{"formula": "Si(100)-(2×1), with one H on each dimer atom", "case": "one impact of a neutral 50 eV Ar atom, incident along the normal, on a line that passes 1.92 Å from Si 1.2 Å below the top and 0.14 Å from Si 2.5 Å below the top, slab at 0 K", "xc": "r2SCAN molecular dynamics", "remark": "the slab is thin for this impact; one trajectory, not a mean", "kinetic energy of the atoms that stay (at the run's end, after 538 fs) [eV]": 2.74, "gain in potential energy (at the run's end, after 538 fs) [eV]": 13.05, "energy carried off by the damping that stands for the surrounding solid (at the run's end, after 538 fs) [eV]": 10.46}
{"formula": "bare W(110)", "case": "one impact of a neutral 25 eV H atom, incident along the normal, aimed at a point 0.1 Å from the highest W atom, on a line that passes 0.10 Å from W at the top and 1.48 Å from W 2.1 Å below the top, slab at 0 K", "xc": "r2SCAN molecular dynamics", "remark": "one trajectory, not a mean; leaves out the loss to the electrons, which may be larger", "kinetic energy of the atoms that stay (at the run's end, after 70 fs) [eV]": 0.12, "gain in potential energy (at the run's end, after 70 fs) [eV]": 0.37, "energy carried off by the damping that stands for the surrounding solid (at the run's end, after 70 fs) [eV]": 0.00}
{"formula": "a-SiO2 with 1.4 free OH/nm²", "case": "one impact of a neutral 35 eV Ar atom, incident along the normal, aimed at a point 0.1 Å from the highest Si atom, on a line that passes 1.28 Å from O at the top and 1.96 Å from H 0.1 Å above the top, slab at 0 K", "xc": "r2SCAN molecular dynamics", "remark": "one trajectory, not a mean; a learned potential made the glass", "kinetic energy of the atoms that stay (at the run's end, after 211 fs) [eV]": 9.91, "gain in potential energy (at the run's end, after 211 fs) [eV]": 18.23, "energy carried off by the damping that stands for the surrounding solid (at the run's end, after 211 fs) [eV]": 3.45}
{"formula": "bare Pt(111) surface", "case": "one impact of a neutral 6.8 eV Xe atom, θi = 30° from the normal, impact parameters b1 = 0.83 Å and b2 = 1.94 Å (both top-layer Pt), Ts = 0 K", "xc": "r2SCAN molecular dynamics", "remark": "one trajectory, not a mean", "kinetic energy of the atoms that stay (at the run's end, after 390 fs) [eV]": 1.98, "gain in potential energy (at the run's end, after 390 fs) [eV]": 1.25, "energy carried off by the damping that stands for the surrounding solid (at the run's end, after 390 fs) [eV]": 1.30}
{"formula": "bare Cu(111) surface", "case": "one impact of a neutral 5 eV Cl atom, incidence: normal, aim offset: 0.1 Å from the highest Cu, impact parameters: 0.10 Å (Cu, top) and 1.36 Å (Cu, 2.1 Å below top), slab: 0 K", "xc": "r2SCAN molecular dynamics", "remark": "the total energy wasn't well conserved; one trajectory, not a mean", "kinetic energy of the atoms that stay (at the run's end, after 319 fs) [eV]": 3.01, "gain in potential energy (at the run's end, after 319 fs) [eV]": -0.40, "energy carried off by the damping that stands for the surrounding solid (at the run's end, after 319 fs) [eV]": 2.35}
{"formula": "1L-MoS2", "case": "one impact of a neutral 5 eV Cl atom, incident along the normal, on a line that passes 1.44 Å from S at the top and 1.89 Å from S at the top, slab at 0 K", "xc": "r2SCAN molecular dynamics", "remark": "one trajectory, not a mean", "kinetic energy of the atoms that stay (at the run's end, after 212 fs) [eV]": 1.70, "gain in potential energy (at the run's end, after 212 fs) [eV]": 1.72, "energy carried off by the damping that stands for the surrounding solid (at the run's end, after 212 fs) [eV]": 0.07}
{"formula": "bare Ru(0001) surface", "case": "one impact of a neutral 25 eV F atom, incidence: normal, aim offset: 0.1 Å from the highest Ru, impact parameters: 0.10 Å (Ru, top) and 1.48 Å (Ru, 2.0 Å below top), slab: 0 K", "xc": "r2SCAN molecular dynamics", "remark": "one trajectory, not a mean", "kinetic energy of the atoms that stay (at the run's end, after 132 fs) [eV]": 5.39, "gain in potential energy (at the run's end, after 132 fs) [eV]": 7.96, "energy carried off by the damping that stands for the surrounding solid (at the run's end, after 132 fs) [eV]": 0.50}